Simulation summary

r2SCAN+rVV10 gives RuY<sub>4</sub>Cl<sub>4</sub> [C2/c] an energy spacing of the two uppermost valence bands of 0.02 eV.
r2SCAN+rVV10 predicts that TlNa<sub>3</sub>As<sub>2</sub> [Ibam] has an energy spacing of the two uppermost valence bands of 0.00 eV.
r²SCAN gives PbAg<sub>2</sub>GeS<sub>4</sub> [Ama2] an energy spacing of the two uppermost valence bands of 0.00 eV.
r2SCAN+rVV10 gives C<sub>7</sub>H<sub>6</sub>O<sub>4</sub>S [P2<sub>1</sub>/c] an energy spacing of the two uppermost valence bands of 0.00 eV.
r²SCAN gives CuSbOS [Pbcm] an energy spacing of the two uppermost valence bands of 0.00 eV.
r²SCAN predicts that Tl<sub>2</sub>Al<sub>2</sub>O<sub>9</sub>P<sub>2</sub> [P-1] has an energy spacing of the two uppermost valence bands of 0.24 eV.
r2SCAN+rVV10 predicts that AlCuI<sub>2</sub>Br<sub>2</sub> [C2] has an energy spacing of the two uppermost valence bands of 0.00 eV.
r2SCAN+rVV10 gives ZnPt(NH<sub>3</sub>)<sub>4</sub>(C<sub>2</sub>O<sub>4</sub>)<sub>2</sub>·4H<sub>2</sub>O [Immm] an energy spacing of the two uppermost valence bands of 0.14 eV.
r2SCAN+rVV10 gives C<sub>13</sub>H<sub>13</sub>N<sub>3</sub>OS [P2<sub>1</sub>] an energy spacing of the two uppermost valence bands of 0.04 eV.
r2SCAN+rVV10 predicts that C<sub>16</sub>H<sub>15</sub>ClN<sub>2</sub>O<sub>6</sub> [P-1] has an energy spacing of the two uppermost valence bands of 0.09 eV.
r²SCAN gives HfDy<sub>2</sub>Li<sub>2</sub>S<sub>6</sub> [C2/m] an energy spacing of the two uppermost valence bands of 0.01 eV.
r2SCAN+rVV10 predicts that Hf<sub>6</sub>CoBr<sub>15</sub> [Im-3m] has an energy spacing of the two uppermost valence bands of 0.00 eV.
r²SCAN gives K4RhIr3S8 [R-3m] an energy spacing of the two uppermost valence bands of 0.19 eV.
r²SCAN gives Th2TaNbN6 [P21/c] an energy spacing of the two uppermost valence bands of 0.00 eV.
r²SCAN predicts that WCa<sub>2</sub>O<sub>5</sub> [Pnma] has an energy spacing of the two uppermost valence bands of 0.00 eV.
r²SCAN predicts that Mg<sub>2</sub>Fr<sub>3</sub>H<sub>7</sub> [I4/mmm] has an energy spacing of the two uppermost valence bands of 0.11 eV.
r²SCAN gives NbCsO<sub>3</sub> [P2<sub>1</sub>/c] an energy spacing of the two uppermost valence bands of 0.00 eV.
r2SCAN+rVV10 predicts that K<sub>3</sub>BSe<sub>3</sub> [C2/c] has an energy spacing of the two uppermost valence bands of 0.00 eV.
r2SCAN+rVV10 gives C<sub>18</sub>H<sub>18</sub>N<sub>8</sub>Pd [P-1] an energy spacing of the two uppermost valence bands of 0.22 eV.
r2SCAN+rVV10 predicts that Ba<sub>4</sub>Te<sub>3</sub>Se [Pmmm] has an energy spacing of the two uppermost valence bands of 0.00 eV.
r²SCAN gives SbO<sub>2</sub>F [C2/c] an energy spacing of the two uppermost valence bands of 0.00 eV.
r²SCAN predicts that Au<sub>3</sub>Ho<sub>3</sub>Sb<sub>4</sub> [I-43d] has an energy spacing of the two uppermost valence bands of 0.00 eV.
r²SCAN gives RhBO<sub>3</sub> [R-3c] an energy spacing of the two uppermost valence bands of 0.00 eV.
r2SCAN+rVV10 predicts that InBeRbCl<sub>4</sub> [P2<sub>1</sub>/m] has an energy spacing of the two uppermost valence bands of 0.00 eV.
r2SCAN+rVV10 predicts that NbP<sub>2</sub>Se<sub>8</sub> [P-4n2] has an energy spacing of the two uppermost valence bands of 0.00 eV.
r2SCAN+rVV10 gives Sr8AsP3Cl4 [R-3m] an energy spacing of the two uppermost valence bands of 0.00 eV.
r²SCAN predicts that LuSeO<sub>3</sub>Cl [Pnma] has an energy spacing of the two uppermost valence bands of 0.00 eV.
r²SCAN predicts that RbTmMo2O8 [C2/c] has an energy spacing of the two uppermost valence bands of 0.06 eV.
r2SCAN+rVV10 predicts that NbAg<sub>3</sub>Te<sub>2</sub>S<sub>2</sub> [Cmm2] has an energy spacing of the two uppermost valence bands of 0.01 eV.
r2SCAN+rVV10 predicts that Sm<sub>2</sub>BaSe<sub>4</sub> [Pnma] has an energy spacing of the two uppermost valence bands of 0.03 eV.
r²SCAN predicts that tetragonal ErBi2O4I [P4/mmm] has an energy spacing of the two uppermost valence bands of 0.21 eV.
r²SCAN gives ZrHgTlF<sub>7</sub> [Cmcm] an energy spacing of the two uppermost valence bands of 0.00 eV.